Computed values

| formula | symmetry | functional | remark | magnetization M [μB/atom] |
|---|---|---|---|---|
| Zr2TaSi | P4_2/n, tetragonal | r2SCAN meta-GGA | - | 0.00 |
| W3Te2Se4 | Cmcm, orthorhombic | r²SCAN+rVV10 | - | 0.00 |
| Ba5SrPb2Ti3SnO18 | P1, triclinic | r2SCAN meta-GGA | - | 0.00 |
| AgMnF9 | P-3, trigonal | r²SCAN+rVV10 | the magnetic order is undecided | 0.27 |
| ZnGa2SiAs4 | I-42m, tetragonal | r²SCAN+rVV10 | - | 0.00 |
| KAl(CN2)2 | P-4n2 | r2SCAN meta-GGA | - | 0.00 |
| Al3O4(OH) | Cc, monoclinic | r2SCAN meta-GGA | - | 0.00 |
| Rb3La3Ta4NbReO21 | P1, triclinic | r²SCANh | - | 0.00 |
| Pb15RhS32 | C2, monoclinic | HSE06 hybrid DFT | the magnetic order is undecided | 0.01 |
| LiTcO4 (lithium pertechnetate) | P-1, triclinic | r2SCAN meta-GGA | - | 0.00 |
| PdPt3As5P3 | R3 | r2SCAN meta-GGA | - | 0.00 |
| SrTiO3 (strontium titanate) | C2/m, monoclinic | r²SCANh | - | 0.00 |
| BaY3Pt4 | Pmn21 | r2SCAN meta-GGA | - | 0.00 |
| NiCuGa3 | P3m1, trigonal | r2SCAN meta-GGA | - | 0.00 |
| Sc5GeNb18S36 | P312, trigonal | r2SCAN meta-GGA | - | 0.00 |
| Ta3Te2 | P4/nmm, tetragonal | r²SCAN+rVV10 | - | 0.00 |